First-principles data

| Compound | Symmetry | System | Functional | Remark | Result |
|---|---|---|---|---|---|
| rhenium ditelluride (ReTe2) | Pa-3, no. 205 | - | GGA-PBE | doubtful | DOS near E_F (about ±0.4 eV) 0.994 states/eV per atom |
| L12 NiPt3 | Pm-3m, no. 221 | - | r²SCAN | - | DOS near E_F (about ±0.4 eV) 1.179 states/eV per atom; maximum local spin moment 1.115 μB |
| ordered Sn0.5Ge0.25Si0.25 | P3m1, no. 156 | - | r²SCAN | - | DOS near E_F (about ±0.4 eV) 0.216 states/eV per atom |
| IrZr2 | I4/mcm, no. 140 | neutral antisite zirconium on the iridium sublattice (Zr_Ir), 24-atom cell | r²SCAN | - | DOS near E_F (about ±0.4 eV) 1.041 states/eV per atom |
| MoTaS3Se | P3m1, no. 156 | - | LDA | doubtful | DOS near E_F (about ±0.4 eV) 0.346 states/eV per atom |
| ordered Hf0.25Zr0.75N | Pm-3m, no. 221 | - | MS2 | - | DOS near E_F (about ±0.4 eV) 0.315 states/eV per atom; enthalpy of mixing ΔH_mix from the Fm-3m end members ZrN and HfN 4.042 meV per atom |
| AgPtAu | C2/c | - | GGA-PBEsol | - | DOS near E_F (about ±0.4 eV) 0.488 states/eV per atom; enthalpy of mixing ΔH_mix from the C2/c end members Ag2Au and Pt2Au -1.228 meV per atom |
| NbWSe2Te2 | P3m1, no. 156 | bismuth-on-niobium substitution (Bi_Nb), 1 in 4 | optB88-vdW | - | DOS near E_F (about ±0.4 eV) 0.371 states/eV per atom |